SnNi12B5 [Immm]
functional: r²SCAN
ε′(633 nm): -6.7
imaginary dielectric function ε2(633 nm): 20

PdMn4Ta5 [P4/mmm]
functional: r²SCAN
ε′(633 nm): 12
imaginary dielectric function ε2(633 nm): 29

Rh4SiAs3 [Pm]
functional: r²SCAN
ε′(633 nm): 14
imaginary dielectric function ε2(633 nm): 21

Bi3GaPd12 [P4/mmm]
functional: r²SCAN
ε′(633 nm): -3.7
imaginary dielectric function ε2(633 nm): 38

Ba4YCu3O9 [Pm-3n]
functional: r²SCAN
ε′(633 nm): 2.5
imaginary dielectric function ε2(633 nm): 0.90

Zn3La2Ca2 [R-3m]
functional: r²SCAN
ε′(633 nm): -7.6
imaginary dielectric function ε2(633 nm): 19

D019 SnFe3
functional: r²SCAN
ε′(633 nm): 0.31
imaginary dielectric function ε2(633 nm): 17

Sn2Ca6NSe [Fm-3m]
functional: r2SCAN+rVV10
ε′(633 nm): 13
imaginary dielectric function ε2(633 nm): 3.8

antiperovskite InLa3C
functional: r²SCAN
ε′(633 nm): -0.40
imaginary dielectric function ε2(633 nm): 20

AlY2Si2 [Immm]
functional: r²SCAN
ε′(633 nm): 5.3
imaginary dielectric function ε2(633 nm): 20

Ga2InLa8 [Immm]
functional: r²SCAN
ε′(633 nm): -10
imaginary dielectric function ε2(633 nm): 24

Ga7Ba [C2/m]
functional: r²SCAN
ε′(633 nm): -12
imaginary dielectric function ε2(633 nm): 34

Sn2Ba [I4_1/amd]
functional: r²SCAN
ε′(633 nm): 0.89
imaginary dielectric function ε2(633 nm): 8.8

GaIn4Mg [C2/m]
functional: r²SCAN
ε′(633 nm): -43
imaginary dielectric function ε2(633 nm): 17

InAuAgSc [F-43m]
functional: r²SCAN
ε′(633 nm): -6.9
imaginary dielectric function ε2(633 nm): 18

URhAl [P-62m]
functional: r²SCAN
ε′(633 nm): 1.4
imaginary dielectric function ε2(633 nm): 25